Relaxed structures from a DFT study of randomly placed W atoms on Rh sites in RhAl (Pm-3m); 6.1 per 100 lattice sites, or 12% of the Rh sites

They can include metastable forms, forms that only their symmetry keeps from distorting, and reference structures, such as a clean host or a free molecule. Many lattices were held, and may come from another functional. Learned potentials proposed many of the starting structures, and made any amorphous part.

A periodic cell (106 Al, 93 Rh and 13 W atoms), relaxed in PBEsol with the lattice free:
212
Lattice="-0.0045 -11.9191 6.0036 2.9942 -5.9549 -12.0003 14.9902 2.985 3.0011" pbc="T T T"
Rh 3.013 -5.956 -11.977
Al 4.513 -7.447 -10.485
Rh 6.003 -8.919 -8.976
Rh 2.967 -5.952 -9.01
Rh 5.993 -5.975 -9.014
Rh 9.016 -5.975 -9.016
Rh 11.972 -5.963 -8.983
Rh 2.987 -8.918 -8.943
Al 4.364 -4.466 -7.633
Al 7.61 -4.455 -7.626
Al 4.489 -13.368 -7.509
Al 4.49 -10.396 -7.483
Al 7.491 -10.403 -7.487
Al 10.493 -10.41 -7.488
Al 4.482 -7.421 -7.506
Al 7.507 -7.419 -7.506
Al 10.49 -7.436 -7.488
Al 13.488 -7.44 -7.494
Al 10.496 -4.456 -7.506
Al 13.489 -4.483 -7.494
Al 16.462 -4.478 -7.445
Rh 2.967 -14.868 -5.978
W 5.985 -14.894 -6.017
Rh 2.972 -11.88 -5.992
Rh 5.976 -11.856 -6.02
Rh 9.005 -11.878 -6.034
Rh 11.984 -11.908 -6.008
Rh 2.989 -8.92 -5.989
Rh 5.999 -8.874 -5.999
Rh 8.997 -8.912 -6.003
Rh 11.981 -8.926 -5.994
Rh 14.96 -8.917 -5.997
Rh 2.963 -5.966 -5.998
Rh 9.027 -5.961 -5.998
Rh 14.964 -5.961 -5.964
Rh 11.994 -5.949 -5.994
W 5.998 -5.711 -5.999
W 5.957 -3.225 -6.023
Rh 2.976 -2.974 -6.007
Rh 9.018 -2.98 -6.008
Rh 12.016 -2.981 -6.028
Rh 14.983 -2.973 -5.951
Rh 17.931 -8.881 -5.946
Al 10.614 -1.471 -4.628
Al 4.473 -16.389 -4.511
Al 7.484 -16.376 -4.488
Al 4.482 -13.389 -4.502
Al 7.477 -13.399 -4.511
Al 10.502 -13.41 -4.523
Al 13.489 -13.4 -4.502
Al 4.494 -10.409 -4.512
Al 7.486 -10.417 -4.524
Al 10.494 -10.409 -4.507
Al 13.483 -10.424 -4.503
Al 16.449 -10.41 -4.481
Al 4.483 -7.421 -4.5
Al 7.53 -7.412 -4.493
Al 10.489 -7.427 -4.492
Al 13.479 -7.439 -4.499
Al 16.474 -7.418 -4.486
Al 1.478 -4.47 -4.513
Al 13.493 -4.454 -4.494
Al 16.478 -4.456 -4.489
Al 10.516 -4.438 -4.507
Al 13.508 -1.481 -4.5
Al 16.465 -1.478 -4.498
Al 4.365 -4.48 -4.378
Al 7.623 -4.441 -4.399
Rh 2.936 -14.872 -3.012
Rh 5.959 -14.888 -2.989
Rh 9.023 -14.909 -3.011
Rh 11.966 -14.899 -3
W 14.988 -14.915 -2.987
Rh 2.98 -11.909 -3.026
Rh 5.943 -11.892 -3.016
W 8.995 -11.911 -3.018
Rh 12.024 -11.897 -3.011
Rh 14.968 -11.868 -2.997
Rh 2.99 -8.94 -3.03
Rh 6.023 -8.926 -3.048
Rh 9.003 -8.879 -3.01
Rh 11.992 -8.917 -3.011
Rh 14.974 -8.907 -3.022
Rh 2.948 -5.967 -2.987
Rh 6.039 -5.954 -3.003
Rh 14.977 -5.951 -3.002
Rh 9.042 -5.911 -2.961
Rh 11.998 -5.95 -3.002
Rh 2.971 -2.989 -2.978
Rh 5.982 -3.002 -2.971
Rh 12.022 -2.985 -2.993
Rh 14.984 -2.988 -2.991
W 9.034 -2.718 -2.957
Al 1.336 -7.462 -1.61
Al 4.634 -7.442 -1.62
Al 4.464 -13.402 -1.526
Al 7.487 -13.418 -1.521
Al 10.5 -13.398 -1.506
Al 13.498 -13.393 -1.508
Al 16.479 -13.38 -1.507
Al 1.49 -10.409 -1.542
Al 4.505 -10.412 -1.53
Al 7.491 -10.424 -1.505
Al 10.492 -10.422 -1.505
Al 13.498 -10.409 -1.521
Al 16.469 -10.407 -1.522
Al 13.471 -7.452 -1.516
Al 7.518 -7.441 -1.497
Al 10.493 -7.445 -1.498
Al 16.48 -7.432 -1.51
Al 1.465 -4.484 -1.511
Al 4.508 -4.486 -1.493
Al 7.501 -4.452 -1.468
Al 13.476 -4.465 -1.509
Al 16.476 -4.463 -1.51
Al 10.516 -4.448 -1.468
Al 1.501 -1.488 -1.502
Al 4.487 -1.52 -1.484
Al 13.497 -1.476 -1.516
Al 7.368 -1.5 -1.367
Al 10.63 -1.48 -1.359
Rh 14.977 -8.923 -0.056
Rh 14.941 -5.964 -0.056
Rh 3.032 -11.878 -0.015
Rh 5.965 -11.948 -0.039
Rh 8.998 -11.894 0.017
Rh 12.04 -11.895 -0.027
Rh 14.982 -11.9 -0.005
Rh 6.016 -8.956 -0.047
Rh 9.008 -8.922 -0.009
Rh 11.979 -8.936 -0.023
W 2.999 -8.681 -0.024
W 2.99 -6.208 -0.002
Rh 9.004 -5.959 0.019
Rh 11.981 -5.962 -0.003
Rh 6.028 -5.936 -0.002
Rh 3.027 -3.043 0.018
Rh 12.015 -2.996 0.047
Rh 14.941 -2.982 -0.035
Rh 3.014 -0.047 0.013
Rh 9.005 0.006 0.045
Rh 12.02 0 0.016
Rh 14.987 -0.02 -0.039
Rh 5.985 -3.001 0.052
Rh 9.002 -2.989 0.051
Rh 5.978 -0.024 0.057
Al 7.386 -13.414 1.396
Al 1.503 -13.424 1.502
Al 4.472 -13.417 1.51
Al 7.488 -10.461 1.458
Al 1.539 -10.427 1.534
Al 4.508 -10.434 1.512
Al 10.496 -10.44 1.489
Al 13.494 -10.412 1.495
Al 16.486 -10.411 1.493
Al 7.512 -7.456 1.497
Al 10.48 -7.468 1.512
Al 13.473 -7.445 1.494
Al 1.476 -4.474 1.543
Al 4.504 -4.485 1.532
Al 7.505 -4.47 1.52
Al 10.485 -4.472 1.517
Al 13.485 -4.488 1.529
Al 4.481 -1.508 1.511
Al 7.507 -1.499 1.521
Al 10.497 -1.488 1.534
Al 13.485 -1.491 1.518
Al 7.503 1.496 1.503
Al 10.488 1.478 1.503
Al 13.507 1.502 1.455
Al 1.379 -7.427 1.628
Al 4.614 -7.433 1.626
W 8.993 -12.155 3.022
Rh 3.006 -11.978 3.008
Rh 5.983 -11.961 3.015
Rh 12.01 -11.917 2.99
Rh 14.984 -11.943 2.986
W 6.05 -8.969 3.046
Rh 9.019 -8.985 3.004
Rh 3.002 -8.948 2.978
Rh 11.959 -8.945 2.981
W 15.001 -8.918 3.006
Rh 11.952 -5.958 2.985
Rh 14.974 -5.951 2.983
Rh 2.99 -5.892 3.012
Rh 6.035 -5.905 3.024
Rh 8.999 -5.949 3.005
Rh 6.002 -2.964 3.016
Rh 8.992 -2.973 3.025
Rh 11.972 -3.005 3.018
Rh 14.962 -2.982 3.003
Rh 11.953 -0.044 3.015
W 14.984 0.019 3.015
Al 1.5 -10.484 4.508
Al 4.488 -10.482 4.498
Al 10.505 -10.439 4.507
Al 13.482 -10.43 4.497
Al 10.478 -7.466 4.487
Al 13.424 -7.457 4.494
Al 4.502 -7.407 4.501
Al 7.516 -7.442 4.527
Al 10.483 -4.473 4.508
Al 13.469 -4.469 4.494
Al 13.472 -1.488 4.518
Al 7.496 -10.469 4.565
Rh 6.024 -8.953 6.033
Rh 11.961 -8.954 5.965
Rh 14.997 -8.961 6.009
Rh 9.004 -8.935 6.01
W 14.938 -5.985 6.038
Rh 11.93 -5.948 5.984
Al 13.464 -7.466 7.52

A periodic cell (106 Al, 93 Rh and 13 W atoms), relaxed in PBEsol with the lattice free:
212
Lattice="-3.0049 11.9736 5.953 3.0007 -5.9962 11.9227 15.017 2.9941 -0.0053" pbc="T T T"
Al 1.505 1.488 1.49
Al 4.502 1.489 1.487
Al 7.499 1.494 1.508
Al 10.516 1.491 1.51
Al 7.511 4.476 1.494
Al 10.516 4.487 1.506
Al 13.506 4.488 1.494
Rh 9.004 5.982 2.946
Rh 2.992 0.01 2.984
Rh 5.979 0.008 2.998
Rh 0.007 2.994 3.022
Rh 3.012 2.991 2.987
Rh 6.004 2.985 2.989
Rh 9.005 2.995 2.995
Rh 12.011 3.026 2.98
Rh 15.013 3 2.983
Rh 0.003 5.993 2.972
Rh 2.997 5.974 2.957
Rh 5.995 5.969 2.963
Rh 12.02 5.997 2.994
Al -1.488 7.487 4.445
Al 1.498 7.486 4.441
Al 1.491 -1.485 4.469
Al 4.493 -1.496 4.484
Al 1.499 1.518 4.47
Al 4.495 1.499 4.484
Al 7.499 1.493 4.495
Al 10.502 1.512 4.468
Al 13.527 1.518 4.456
Al 1.502 4.493 4.459
Al 4.497 4.488 4.468
Al 7.499 4.479 4.478
Al 10.515 4.493 4.479
Al 13.522 4.509 4.472
Al 4.502 7.469 4.451
Al 7.493 7.482 4.456
Al 10.52 7.49 4.458
Al 13.53 7.49 4.456
Al 7.517 10.452 4.459
Al 10.511 10.467 4.454
W 12.025 -0.008 5.948
Rh 15.049 0.019 5.913
Rh 12.033 3.041 5.947
Rh 15.031 3.037 5.947
Rh 0.008 6.002 5.934
Rh 2.981 5.99 5.926
Rh 5.953 5.973 5.946
Rh 5.973 8.937 5.932
Rh 0 8.981 5.946
Rh 2.978 8.97 5.936
Rh 9.027 9.007 5.901
Rh 12.047 9 5.921
Rh 9.051 11.978 5.935
Rh 12.031 11.96 5.933
Rh 2.975 0.032 5.95
Rh 5.98 -0.009 5.962
Rh 8.986 0.003 5.966
Rh 0.02 3.017 5.965
Rh 2.994 3.009 5.981
Rh 5.981 2.984 5.952
Rh 9.003 2.957 5.994
W 9.011 5.991 5.961
Rh 12.069 6.013 5.953
Rh -0.008 11.952 5.97
Rh 2.957 11.96 5.964
W 6 11.963 5.961
Rh 12.009 14.91 5.954
Al 1.487 -1.491 7.442
Al 4.377 -1.432 7.445
Al 13.507 1.531 7.429
Al 1.492 4.52 7.447
Al 13.521 4.512 7.437
Al -1.513 7.507 7.416
Al 1.498 7.502 7.426
Al 4.477 7.5 7.422
Al 7.486 7.518 7.425
Al 10.556 7.506 7.433
Al 13.524 7.506 7.417
Al -1.51 10.485 7.434
Al 1.496 10.483 7.443
Al 7.506 10.487 7.437
Al 10.523 10.497 7.414
Al 10.506 13.47 7.44
Al 10.526 -1.526 7.464
Al 7.612 -1.433 7.455
Al 1.486 1.518 7.466
Al 4.493 1.508 7.467
Al 7.496 1.482 7.458
Al 10.535 1.48 7.462
Al 4.498 4.507 7.454
Al 7.496 4.48 7.455
Al 10.547 4.493 7.454
Al 4.483 10.471 7.454
W 6.001 -3.035 8.715
Rh 2.982 -2.988 8.93
Rh 2.966 0.03 8.927
Rh 5.986 -0.043 8.924
W 14.995 -0.001 8.948
Rh 6.007 2.99 8.906
Rh 12.027 3.017 8.928
Rh 14.979 3.025 8.924
Rh -0.047 6.04 8.883
Rh 2.981 6.024 8.877
Rh 6.016 6.04 8.885
Rh 9.04 5.974 8.936
Rh 12.066 6.024 8.924
Rh 14.999 6.023 8.918
Rh -0.017 9.005 8.91
Rh 2.975 9.009 8.932
Rh 5.96 8.992 8.929
W 9.02 9.001 8.92
Rh 12.052 9.005 8.909
Rh 9.021 12.023 8.907
Rh 12.029 12.001 8.895
Rh 9.062 -3.024 8.975
Rh 12.031 -0.061 8.961
Rh 9.026 -0.028 8.95
Rh 5.967 11.989 8.979
W 2.987 3.027 9.194
W 9.029 2.967 9.176
Al 4.487 -4.542 10.416
Al 4.491 -1.514 10.408
Al 7.521 -1.543 10.417
Al 10.531 -1.525 10.444
Al 16.487 -1.548 10.441
Al 1.375 1.408 10.447
Al 4.595 1.392 10.44
Al 7.396 1.356 10.425
Al 10.655 1.353 10.421
Al 13.505 1.499 10.445
Al 16.499 1.52 10.435
Al 13.515 4.498 10.426
Al 4.649 4.641 10.398
Al 7.438 4.61 10.399
Al 10.632 4.613 10.412
Al 1.338 4.654 10.401
Al 1.425 7.496 10.363
Al 4.555 7.493 10.358
Al 7.538 7.496 10.421
Al 10.514 7.486 10.419
Al 13.497 7.497 10.407
Al 4.491 10.478 10.439
Al 7.469 10.48 10.422
Al 10.552 10.483 10.41
Al 13.485 10.505 10.411
Al 13.518 -1.538 10.462
W 9.028 2.958 11.659
W 2.992 3.089 11.686
W 2.996 -3.019 11.914
Rh 6.045 -3.038 11.897
Rh 9.018 -3.022 11.935
Rh 12.016 -2.975 11.943
Rh 15.01 -3.023 11.946
Rh 6.007 -0.07 11.939
Rh 9.012 -0.057 11.928
Rh 2.989 0.026 11.925
Rh 12.026 -0.037 11.943
Rh 6.014 2.979 11.939
Rh 12.034 2.98 11.926
Rh 14.981 2.984 11.942
Rh -0.108 5.999 11.918
Rh 6.085 6.018 11.93
Rh 9.042 5.975 11.926
Rh 12.042 6.003 11.918
Rh 14.99 5.992 11.93
W 2.994 6.096 11.934
Rh 9.016 8.945 11.945
Rh -0.014 8.995 11.878
Rh 6.004 8.975 11.921
Rh 12.01 8.958 11.906
Rh 14.975 -0.018 11.967
W 3.002 8.813 12.132
Al 4.492 -1.524 13.403
Al 7.513 -1.539 13.404
Al 1.503 1.495 13.391
Al 4.498 1.494 13.379
Al 7.506 1.467 13.381
Al 10.522 1.459 13.392
Al 13.508 1.472 13.416
Al 16.516 1.485 13.405
Al 1.458 4.501 13.425
Al 4.544 4.494 13.418
Al 7.541 4.465 13.384
Al 10.523 4.475 13.385
Al 13.511 4.477 13.402
Al 7.569 7.476 13.415
Al 10.505 7.466 13.405
Al 13.489 7.465 13.414
Al 10.524 10.422 13.397
Al 13.469 10.478 13.406
Al 1.28 7.362 13.487
Al 4.7 7.353 13.505
Rh 3.002 2.975 14.881
Rh 6.014 2.967 14.896
Rh 9.016 2.951 14.855
Rh 12.012 2.979 14.876
Rh 15.021 2.978 14.887
Rh -0.074 5.901 14.932
Rh 2.994 5.941 14.945
Rh 6.081 5.917 14.931
Rh 9.04 5.946 14.865
Rh 12.024 5.946 14.882
Rh 15.014 5.956 14.893
Rh 9.013 8.943 14.922
Rh 11.988 8.907 14.911
Al 7.525 4.44 16.388
Al 1.5 4.466 16.387
Al 4.5 4.474 16.382
Al 4.517 7.441 16.382
Al 13.489 7.439 16.403
Al 7.521 7.464 16.396
Al 10.514 7.456 16.392

A periodic cell (106 Al, 93 Rh and 13 W atoms), relaxed in PBEsol with the lattice free:
212
Lattice="-0.0072 -5.9532 12.0242 -8.9926 8.925 6.0151 -11.9911 -8.9312 -2.9994" pbc="T T T"
Al -13.458 -7.465 -1.492
Al -10.5 -7.437 -1.486
Al -7.658 -4.605 -1.29
Rh -11.984 -8.919 0.034
Rh -11.998 -5.95 0.041
Rh -9.082 -2.981 0.027
Rh -6.045 -3.011 -0.038
Rh -14.988 -5.981 0.07
Rh -9.066 -5.988 0.115
Al -4.503 -1.516 1.214
Al -7.632 -1.493 1.398
Al -1.356 -1.5 1.368
Al -13.496 -7.454 1.526
Al -10.526 -7.462 1.547
Al -16.476 -4.476 1.515
Al -13.505 -4.468 1.511
Al -10.529 -4.458 1.538
Al -7.505 -4.452 1.539
Al -4.505 -4.453 1.493
Al -13.494 -1.466 1.506
Al -10.527 -1.472 1.519
Al -4.508 1.472 1.505
Rh -9.005 -8.924 3.022
Rh -14.991 -5.951 3.042
Rh -9.028 -5.953 3.027
Rh -12.017 -5.948 3.03
Rh -6 -5.934 2.974
Rh -17.963 -3.032 3.014
Rh -14.977 -2.982 3.012
Rh -12.012 -2.969 3.015
Rh -9.034 -2.983 3.024
W -5.986 -2.723 3.03
W -2.991 -2.731 3.012
W -5.986 -0.256 3.018
W -3.004 -0.267 3.007
Rh -20.961 -0.003 3.015
W -17.971 -0.012 3.006
Rh -14.949 0.025 3.008
Rh -11.984 -0.004 3.014
Rh -9.015 0.011 3.022
Rh -8.945 2.944 3.044
Rh -5.988 2.944 3.037
Rh -11.974 -8.912 3.064
Al -10.504 -10.412 4.508
Al -13.489 -7.425 4.549
Al -10.505 -7.421 4.528
Al -7.509 -7.439 4.51
Al -16.487 -4.464 4.513
Al -13.504 -4.454 4.516
Al -10.524 -4.451 4.506
Al -4.447 -4.454 4.524
Al -7.525 -4.444 4.511
Al -19.472 -1.494 4.528
Al -16.479 -1.486 4.517
Al -13.506 -1.469 4.5
Al -10.514 -1.479 4.509
Al -13.484 1.503 4.512
Al -10.489 1.485 4.514
Al -7.483 1.462 4.533
Al -4.486 1.467 4.543
Al -10.458 4.442 4.502
Al -7.445 4.437 4.516
Al -13.484 -10.427 4.553
Al -16.531 1.48 4.565
Al -13.415 4.443 4.566
Al -7.627 -1.482 4.654
Al -1.371 -1.492 4.65
Al -4.483 -1.485 4.816
Rh -11.978 -11.858 6.006
Rh -14.987 -8.914 6.036
Rh -12.01 -8.905 6.035
Rh -9.053 -8.927 5.978
Rh -14.993 -5.944 6.024
Rh -12.019 -5.937 6.024
Rh -9.073 -5.911 5.986
W -5.975 -5.934 5.984
Rh -17.98 -2.989 6.018
Rh -15 -2.971 6.002
Rh -12.016 -2.966 6.003
Rh -9.056 -2.969 6.039
Rh -14.986 -0.006 6.023
Rh -12.003 0.001 6.006
Rh -9.032 0.021 6.049
Rh -11.965 2.959 6.028
Rh -8.974 2.963 6.024
Rh -5.98 2.961 6.032
Rh -11.938 5.904 5.979
Rh -8.943 5.9 5.996
Rh -6.029 -2.952 6.068
Rh -2.946 -3.01 6.059
Rh -17.999 -0.008 6.076
Rh -6.018 0.034 6.082
Rh -2.962 0.03 6.085
Rh -14.995 2.938 6.054
Al -7.543 -7.346 7.415
Al -13.481 -10.423 7.53
Al -10.503 -10.429 7.519
Al -4.513 -7.473 7.539
Al -16.479 -7.443 7.531
Al -13.493 -7.438 7.539
Al -10.494 -7.423 7.521
Al -16.499 -4.467 7.502
Al -13.499 -4.455 7.51
Al -10.517 -4.464 7.519
Al -7.501 -4.484 7.52
Al -4.479 -4.48 7.538
Al -1.496 -4.492 7.524
Al -19.479 -1.493 7.525
Al -16.509 -1.485 7.502
Al -13.5 -1.484 7.497
Al -10.511 -1.48 7.507
Al -7.486 -1.484 7.531
Al -16.5 1.492 7.539
Al -13.493 1.493 7.523
Al -10.5 1.493 7.527
Al -7.485 1.508 7.527
Al -4.49 1.492 7.543
Al -10.47 4.466 7.519
Al -7.476 4.462 7.515
Al -4.49 -1.499 7.568
Rh -9.055 -11.902 9.022
W -6.289 -9.122 9.044
Rh -14.988 -8.885 9.028
Rh -11.982 -8.91 9.032
W -8.811 -8.93 9.028
Rh -17.971 -5.958 8.986
Rh -3.025 -5.969 9.018
Rh -14.988 -5.936 9.006
Rh -12.012 -5.944 9.02
Rh -9.038 -5.908 9.028
Rh -20.943 -2.992 9.046
Rh -17.993 -2.986 8.992
Rh -15.025 -2.988 8.969
Rh -11.998 -2.983 8.973
Rh -8.968 -2.974 8.977
Rh -6.007 -2.966 9.028
Rh -3.003 -2.972 8.988
Rh -15.027 -0.006 8.979
Rh -11.996 0.006 8.981
Rh -8.954 0.011 8.988
Rh -5.982 0.006 9.039
Rh -11.969 2.985 9
Rh -8.979 2.968 9.002
Rh -5.986 2.974 9.019
Rh -8.959 5.934 9.021
Rh -11.983 -11.886 9.05
Rh -6.005 -5.965 9.055
Al -13.623 -1.497 10.401
Al -10.356 -1.488 10.39
Al -13.494 -10.416 10.545
Al -10.521 -10.441 10.533
Al -4.514 -7.463 10.48
Al -16.475 -7.44 10.521
Al -13.492 -7.437 10.526
Al -10.516 -7.42 10.529
Al -19.489 -4.507 10.495
Al -16.494 -4.485 10.499
Al -13.5 -4.452 10.495
Al -4.5 -4.472 10.506
Al -1.49 -4.451 10.507
Al -10.493 -4.434 10.494
Al -7.502 -4.443 10.513
Al -16.509 -1.492 10.499
Al -7.475 -1.494 10.532
Al -4.494 -1.497 10.533
Al -13.497 1.463 10.486
Al -10.466 1.475 10.496
Al -7.486 1.487 10.522
Al -10.481 4.451 10.531
Al -7.494 4.456 10.511
Al -7.537 -7.327 10.605
Rh -18.032 -3.016 11.921
Rh -14.987 -8.923 12.041
Rh -12.023 -8.923 12.039
Rh -17.939 -5.976 11.969
Rh -14.965 -5.962 12.001
Rh -2.982 -5.98 11.991
Rh -12.003 -5.909 12.026
Rh -9.057 -5.913 12.034
Rh -6.037 -5.92 12.008
Rh -15.015 -3.032 11.973
Rh -8.975 -2.991 12.023
Rh -6.035 -2.971 12.033
W -3.001 -2.984 12.046
W -11.968 -2.747 11.991
W -11.966 -0.235 11.995
Rh -15.013 -0.036 12.027
Rh -8.949 -0.006 12.008
Rh -5.989 0.006 12.022
Rh -11.945 2.896 12.016
Rh -8.977 2.963 11.97
Al -16.625 -1.616 13.325
Al -16.468 -7.442 13.514
Al -16.517 -4.469 13.481
Al -7.496 -4.47 13.535
Al -19.484 -4.432 13.523
Al -13.501 -4.435 13.539
Al -7.47 -1.507 13.529
Al -4.499 -1.495 13.544
Al -10.464 1.449 13.538
Al -7.471 1.468 13.51
Al -10.491 -4.44 13.551
Al -13.534 -1.495 13.577
Al -10.362 -1.497 13.641
Rh -11.982 -0.004 15.042
Rh -5.958 -0.032 15.013
W -8.971 2.954 15.034
Rh -11.955 -3.005 15.053
W -15.067 -2.824 15.07
Rh -8.926 -0.058 15.06
Al -7.459 1.447 16.527
Al -10.487 1.465 16.523
